DFT results

Crystal	Case	Functional	Remark	Initial-state contribution to the O 1s binding energy shift from the average over O atoms in the defect-free film [eV]	Initial-state oxygen 1s core-electron binding energy minus that of the same atom without the defect [eV]
InGaZnO4 in a low-density amorphous state at 4.75 g/cm³	O atom (bonded to 2 In and 1 Ga; 2.79 Å from the defect) at interstitial H (charge -1; as H on metal; nearest metals In at 1.8 Å, Ga at 3.0 Å, Ga at 3.0 Å, In at 3.0 Å and Zn at 3.1 Å)	r2SCAN	not checked against measurements; a learned potential made the glass; usually not the lowest form at this charge; without the cell's charged background, about 0.2 eV higher per unit of positive charge; with the core hole its sign may differ	-0.69	-0.38